DFT results

At the GGA-PBEsol level, Tl2MnFCl3 in Immm (remark: not the ground state) shows an isotropic aggregate V_S of 1.157 km/s and a Debye temperature from elastic constants of 135.0 K.
At the AM05 level, BaCaTi2O6 in Amm2 (biaxial ε_∥ = +3%, (010) plane) shows a calculated band-gap energy of 2.15 eV.
According to mBEEF, LiLaO2 in P4/nmm (keeping the LiYO2 lattice) has a calculated smallest valence-to-conduction band gap at the same k-point of 1.740 eV.
At the HSE level, Ru6CoSi7 in P4/mmm shows a cell volume per atom of 11.9 Å³ per atom.
According to r²SCAN, Pd3Sb in Pm-3m has an E_form of -0.35 eV atom⁻¹.
At the HSE06+D3(BJ) level, C6H13ClN2 in Cmc21 (pressurized to 1 GPa) shows a calculated smallest valence-to-conduction band gap at the same k-point of 6.288 eV.
At the GGA-PBEsol level, IrCu7 in P-6m2 shows a cell volume per atom of 13.0 Å³ per atom.
At the HSE06+D3(BJ) level, C20H10N2 in P-1 (at 6 GPa) shows a calculated band-gap energy of 1.10 eV.